the gas-phase protolysis Zr(N(CH3)2)4 + CH3OH → Zr(N(CH3)2)3(CH3O) + HN(CH3)2 | PBE0-D3(BJ)//ωB97X-D3(BJ) (remark: the same calculation in ωB97M-V missed its lab check on activation energies) | activation enthalpy at 298 K (from separated reactants, singlet path) -41.0 kJ/mol
gas-phase protolysis Mo(CH2CHCH2)Cp(CO)2 + CH3CH(CH3)OH → Mo(CH3CH(CH3)O)Cp(CO)2 + CH3CHCH2 | r²SCAN-D4//ωB97X-D3(BJ) (remark: the same calculation in ωB97M-V missed its lab check on activation energies) | activation enthalpy at 298 K (from separated reactants, singlet path) 62.7 kJ/mol
the gas-phase ligand exchange SiF2(CH2CH3)2 + Zn(C2H5)2 → SiF(CH2CH3)3 + Zn(C2H5)F | PW6B95-D3(BJ)//ωB97X-D3(BJ) (remark: not checked against measurements) | activation enthalpy at 298 K (from separated reactants, singlet path) 98.3 kJ/mol
the gas-phase silylation RuCl4 + SiH2Cl2 → Ru(SiHCl2)Cl3 + HCl | PW6B95-D3(BJ)//ωB97X-D3(BJ) (remark: not checked against measurements; a ground state's spin is unsure; part of the path wasn't followed, so the barrier may be higher) | activation enthalpy at 298 K (from separated reactants, singlet path) 75.9 kJ/mol
the gas-phase protolysis SiHCl2CH3 + HCl → SiHCl3 + CH4 | ωB97M-V//ωB97X-D3(BJ) (remark: this method missed its lab check on activation energies) | activation enthalpy at 298 K (from separated reactants, singlet path) 182.4 kJ/mol
gas-phase ligand exchange Ti(CH3)2Cp2 + SiH2Cl2 → Ti(CH3)Cp2Cl + SiH2ClCH3 | r²SCAN-D4//ωB97X-D3(BJ) (remark: not checked against measurements; part of the path wasn't followed, so the barrier may be higher) | activation enthalpy at 298 K (from separated reactants, singlet path) 50.1 kJ/mol
gas-phase reaction of the rhodium amidinate complex Rh(Me-amd)(CO)2 with NH2 to form Rh(CH3NC(CH2)NCH3)(CO)2 and NH3, Me-amd: N,N'-dimethylacetamidinate | PBE0-D3(BJ)//ωB97X-D3(BJ) (remark: the same calculation in ωB97M-V missed its lab check on activation energies) | activation enthalpy at 298 K (from separated reactants, doublet path) 12.2 kJ/mol
ReF6 + Al(C2H5)3 → Re(C2H5)F5 + Al(C2H5)2F (gas-phase ligand exchange) | PW6B95-D3(BJ)//ωB97X-D3(BJ) (remark: not checked against measurements; strong spin-orbit coupling is left out) | activation enthalpy at 298 K (from separated reactants, doublet path) -5.0 kJ/mol
the gas-phase protolysis Rh(C2H4)2(acac) + HBr → Rh(C2H4)2Br + Hacac, Hacac: acetylacetone (enol), acac: acetylacetonate | PBE0-D3(BJ)//ωB97X-D3(BJ) (remark: the same calculation in ωB97M-V missed its lab check on activation energies; the saddle lies below the separated products) | activation enthalpy at 298 K (from separated reactants, singlet path) 6.4 kJ/mol
gas-phase silylation Ni(tmeda)Cl2 + SiH4 → Ni(tmeda)(SiH3)Cl + HCl, tmeda: tetramethylethylenediamine | PBE0-D3(BJ)//ωB97X-D3(BJ) (remark: not checked against measurements) | activation enthalpy at 298 K (from separated reactants, singlet path) 136.1 kJ/mol
homogeneous gas-phase protolytic reaction between Sn(CH3)3F and HF producing Sn(CH3)2F2 and CH4 | PBE0-D3(BJ)//ωB97X-D3(BJ) (remark: the same calculation in ωB97M-V missed its lab check on activation energies) | activation enthalpy at 298 K (from separated reactants, singlet path) 63.5 kJ/mol
the gas-phase ligand exchange Rh(CH2CHCH2)3 + GeH4 → RhH(CH2CHCH2)2 + GeH3CH2CHCH2 | PBE0-D3(BJ)//ωB97X-D3(BJ) (remark: not checked against measurements; part of the path wasn't followed, so the barrier may be higher) | activation enthalpy at 298 K (from separated reactants, singlet path) 81.6 kJ/mol
the gas-phase protolysis Rh(EtCp)(CO)2 + HCl → RhCl(CO)2 + EtCpH, EtCpH: 1-ethylcyclopentadiene | ωB97M-V//ωB97X-D3(BJ) (remark: this method missed its lab check on activation energies; the saddle lies below the separated products) | activation enthalpy at 298 K (from separated reactants, singlet path) 97.8 kJ/mol
gas-phase abstraction NbH3Cp2 + NH2 → NbH2Cp2 + NH3 | r²SCAN-D4//ωB97X-D3(BJ) (remark: the same calculation in ωB97M-V missed its lab check on activation energies) | activation enthalpy at 298 K (from separated reactants, doublet path) -16.6 kJ/mol
the gas-phase oxidative addition Co(CH2CHCH2)(CO)2 + CH4 → CoH(CH2CHCH2)(CH3)(CO)2 | r²SCAN-D4//ωB97X-D3(BJ) (remark: the same calculation in ωB97M-V missed its lab check on activation energies) | activation enthalpy at 298 K (from separated reactants, singlet path) 104.9 kJ/mol
vapor-phase abstraction reaction of RhH(CO)4 with oxygen atoms producing Rh(CO)4 and OH | PBE0-D3(BJ)//ωB97X-D3(BJ) (remark: the same calculation in ωB97M-V missed its lab check on activation energies; a lower saddle may exist) | activation enthalpy at 298 K (from separated reactants, triplet path) -9.3 kJ/mol